First-principles data

formula & space group & theory & result \\
\hline
Nb-Fe-Ru compound NbFe$_{4}$Ru & F$\bar{4}$3m, #216 & DFT (r2SCAN) & magnetisation μ$_{0M}$ 1.64 T; P(E$_{F}$) -41 % \\
scandium iridium carbide (Sc$_{2}$Ir$_{6}$C) & Fm$\bar{3}$m, #225 & DFT (r2SCAN) & optical absorption per unit volume of a small spherical particle in water between 400 and 700 nm 7.9 μm²/μm³; optical absorption per unit volume of a small spherical particle in water between 700 and 1350 nm 5.2 μm²/μm³ \\
ZnVAsO$_{6}$ & P$\bar{3}$1c, #163 & DFT (r2SCAN) & shortest As–O bond length 1.83 angstrom; shortest V–O bond length 1.87 angstrom; shortest Zn–O bond length 2.14 angstrom \\
Fe(OH)Br & C2/m, #12 & r2SCAN+U+rVV10 & principal EFG component V$_{zz}$ at the H site 4.15 ×10²¹ V/m²; electric field gradient asymmetry η at the hydrogen nucleus 0.02; magnitude of the H quadrupole coupling constant 0.287 MHz; highest H NQR frequency 0.216 MHz; principal EFG component V$_{zz}$ at the Br site -3.54 ×10²¹ V/m²; electric field gradient asymmetry η at the bromine nucleus 0.48 \\